| crystal | system | functional | remark | result |
|---|---|---|---|---|
| chromium–lutetium neutral-atom pair in isolation | most stable electronic state found within the spin-unrestricted approach | scalar-relativistic r2SCAN | - | expectation value of S² at a separation of 2.2 Å 9.11; expectation value of S² at a separation of 2.4 Å 9.32 |
| amorphous In-Ga oxide (In:Ga = 3:1) | O atom (bonded to 2 In and 1 Ga; 3.00 Å from the defect) at an O vacancy holding one H (charge -1; as H on metal; the missing O was bonded to 1 In and 2 Ga; nearest metals Ga at 1.8 Å, In at 2.0 Å, Ga at 2.7 Å, Ga at 3.0 Å and Ga at 3.5 Å) | r²SCAN | not checked against measurements; a learned potential made the glass; it may ionize in a larger cell; metals trap two of the electrons, and in HSE06 such forms are almost never as stable as charge +1; without the cell's charged background, about 0.2 eV higher per unit of positive charge; with the core hole its sign may differ | O 1s XPS binding energy shift (initial-state approximation) referenced to the mean of all O sites in the defect-free film -0.12 eV; initial-state O 1s core-level shift (CLS) from the same atom's binding energy in the pristine structure 0.12 eV |
| gaseous ZrCl2(NMe2)⁺ | cation of: dichloro(dimethylamido)zirconium | ωB97M-V//ωB97X-D3(BJ) | - | ground-state 2S + 1 value 1 |
| gas-phase fragmentation [IrH2F2]⁺ (rearranged structure) → [IrHF2]⁺ + H | - | ωB97M-V//ωB97X-D3(BJ) | not checked against measurements | ΔE of dissociation at 0 K 3.54 eV |
| gaseous SiMe | name: methylsilicon | ωB97X-D3(BJ) | - | ZPVE 0.938 eV; min. harmonic vib. freq. 520 cm⁻¹; max. harmonic vib. freq. 3126 cm⁻¹ |
| loss of Br⁻ from SiBr2I2 on gas-phase electron attachment to leave neutral SiBrI2 | - | PBE0-D3(BJ)//ωB97X-D3(BJ) | not checked against measurements | reaction threshold energy from thermochemistry at 0 K 0.30 eV |
| Cl interstitial defect in a low-density amorphous InGaZnO4 network (4.75 g cm⁻³) | charge -1, as a chloride ion, with Cl bonded to Zn at 2.39 Å, In at 2.54 Å | r²SCAN | a learned potential made the glass | harmonic frequency of the defect's highest localized mode with the host clamped 218 cm⁻¹; net atomic charge of that Cl from Bader analysis -0.65 e |
| solid Rh(C5H4NO2)(CO)2 (C5H4NO2 has SMILES O=c1ccccn1[O-]) | molecular crystal, SG P21/c, 4 f.u./primitive cell | rev-vdW-DF2 | - | average Rh–C bond length 1.838 angstrom; average Rh–O bond length 2.036 angstrom; shortest O···H contact between neighbouring molecules 2.33 angstrom; shortest C···C contact between neighboring molecules 3.30 angstrom; shortest O···C contact between neighbouring molecules 3.25 angstrom; shortest Rh···Rh contact between neighboring molecules 3.51 angstrom |